Calculated properties

[LAK on r2SCAN geometries] amorphous InGaZnO4 cooled from the melt at 270 K/ps, O atom (bonded to 1 In and 2 Ga at 1.80 to 2.05 Å), non-defective cell, melt-quench realization 4 (remark: such values missed their lab check; a learned potential made the glass): quadrupole coupling C_Q of ¹⁷O = 4.06 MHz
[r2SCAN+rVV10] a free-standing (001) film of 6 cation layers cut from tetragonal (P42/nmc) HfO2, indexed on a 3.6 × 3.6 × 5.2 Å cell, with 1 × (O replaced by NH) on each face per 25 Å² cell (remark: not checked against measurements; it may have no barrier to the lower form; sensitive to the arrangement of H; only metastable): magnitude of the difference between its faces' vacuum levels = 0.00 eV, change in ionisation energy from the bare film (from the bulk band edge, mean of both faces) = -1.02 eV